DFT (r2SCAN) run on Hf1 Mg1 Zn1 (I4mm, no. 107) finished: room-temperature resistivity = 21.8 uOhm cm
DFT-PBEsol run on PdAg3 (I4/mmm) finished: room-temperature resistivity = 1.8 uOhm cm
DFT-PBEsol run on Nb1 Ni1 (P21/m, no. 11) finished: room-temperature resistivity = 28.0 uOhm cm; vs experiment: Nb1 Ni1 (amorphous): resistivity 195 μΩ cm (metallic glass)
DFT (r2SCAN) run on Ba1 Sr1 Zn1 (P4/mmm, no. 123), same cell size and shape as BaCaZn finished: room-temperature resistivity = 40.7 uOhm cm
DFT (r2SCAN) run on V4C3 (Cmmm) finished: room-temperature resistivity = 29.9 uOhm cm
DFT-PBEsol run on Y2ScNiCu2Al3 (Amm2) finished: room-temperature resistivity = 38.3 uOhm cm
DFT (r2SCAN) run on Ga1 Ni2 Ti1 (P4/mmm, no. 123) finished: room-temperature resistivity = 75.3 uOhm cm
DFT (r2SCAN) run on Heusler MgNi2In (Fm-3m, no. 225) finished: room-temperature resistivity = 6.5 uOhm cm
DFT-PBEsol run on La1 Pt3 (Pm-3m, no. 221) finished: room-temperature resistivity = 11.5 uOhm cm
DFT-PBEsol run on Al4 Ni1 Rh1 (I422, no. 97) finished: room-temperature resistivity = 15.7 uOhm cm
DFT (r2SCAN) run on Hf2 Ru1 (I4/mmm, no. 139), same cell size and shape as Ti2Ru finished: room-temperature resistivity = 10.6 uOhm cm
DFT-PBEsol run on MgRu2Ge2 (I4/mmm) finished: room-temperature resistivity = 25.7 uOhm cm
DFT (r2SCAN) run on TaNbPd2 (P4/mmm) finished: room-temperature resistivity = 15.8 uOhm cm
DFT (r2SCAN) run on LaYNi4In2 (P-6m2) finished: room-temperature resistivity = 23.1 uOhm cm
DFT-PBEsol run on Cu1 Mo2 Pt1 (Pmm2, no. 25) finished: room-temperature resistivity = 21.4 uOhm cm
DFT-PBEsol run on Au1 Ba2 Ca1 Sr1 (P4/mmm, no. 123) finished: room-temperature resistivity = 39.2 uOhm cm
DFT-PBEsol run on Ta5 V3 (P4/mmm, no. 123) finished: room-temperature resistivity = 24.5 uOhm cm
DFT-PBEsol run on BaPdRhGe2 (I-4m2) finished: room-temperature resistivity = 43.4 uOhm cm
DFT-PBEsol run on PtZn3 (I4/mmm) finished: room-temperature resistivity = 9.7 uOhm cm
DFT (r2SCAN) run on C2 Hf4 In1 Se1 (P-6m2, no. 187) finished: room-temperature resistivity = 15.2 uOhm cm
DFT (r2SCAN) run on CoPtAl5 (Cm), on the lattice of CoNiAl5 finished: room-temperature resistivity = 12.8 uOhm cm
DFT-PBEsol run on YZrLi2 (Fm-3m) (remark: doubtful: two programs disagree under PBEsol) finished: room-temperature resistivity = 48.5 uOhm cm
DFT-PBEsol run on Pd7In (Fm-3m) finished: room-temperature resistivity = 13.7 uOhm cm
DFT-PBEsol run on Ba1 Ga2 Pt3 (P6/mmm, no. 191) finished: room-temperature resistivity = 12.8 uOhm cm
DFT (r2SCAN) run on Ta3Nb3Ir2 (R32) finished: room-temperature resistivity = 22.2 uOhm cm
DFT (r2SCAN) run on Si2 V3 W1 (Fmm2, no. 42) finished: room-temperature resistivity = 76.6 uOhm cm
DFT (r2SCAN) run on Ga3 Pd1 Sr2 (Pmm2, no. 25) finished: room-temperature resistivity = 35.0 uOhm cm
DFT (r2SCAN) run on LaZnGaAl2 (Imm2) finished: room-temperature resistivity = 25.5 uOhm cm
DFT (r2SCAN) run on C2 In1 S1 Zr4 (P-6m2, no. 187) finished: room-temperature resistivity = 20.2 uOhm cm
DFT (r2SCAN) run on CaNi2Al (R-3m), on the lattice of CaNi2Ga finished: room-temperature resistivity = 11.8 uOhm cm
DFT-PBEsol run on Ba1 Zn5 (P6/mmm, no. 191) finished: room-temperature resistivity = 27.0 uOhm cm
DFT-PBEsol run on Pt1 Ru2 Ti1 (P4/mmm, no. 123) finished: room-temperature resistivity = 18.0 uOhm cm